{"formula": "TiW4Si10", "sg": "I4/mmm", "xc": "HSE06 hybrid DFT", "energy of formation [eV/atom]": -0.38}
{"formula": "RhCu₈", "sg": "I4/mmm, #139", "xc": "r2SCAN meta-GGA", "energy of formation [eV/atom]": 0.01}